{"formula": "tantalum", "sg": "Pm3̄n", "xc": "r2SCAN", "density [g/cm³]": 16.24, "cohesive energy [eV/atom]": 7.94, "states at Fermi level [per eV per atom]": 0.48, "lab value": "Ta (Im-3m): density 16.6 g/cm³ (bulk), cohesive energy 8.089 eV per atom (0 K)"}
{"formula": "NaNiF3", "sg": "Cmcm", "xc": "r²SCAN+U", "density [g/cm³]": 4.18}
{"formula": "K2MnF6", "sg": "Fm-3m", "xc": "r²SCAN+U", "density [g/cm³]": 3.06, "energy above competing phases [meV/atom]": 5, "lab value": "density 2.891 g/cm³ (cubic, K2PtCl6 type, X-ray diffraction)"}
{"formula": "Hf₂TiVMo₂", "sg": "P222₁", "xc": "PBE", "density [g/cm³]": 10.11, "energy above competing phases [meV/atom]": 28, "cohesive energy [eV/atom]": 6.11, "states at Fermi level [per eV per atom]": 1.73}